RbV3O8 (P21/m) / r2SCAN+rVV10 / theoretical density: 3.80 g/cm^3 / energy above the convex hull of competing phases: -14 meV/atom / cohesive energy E_c: 5.77 eV per atom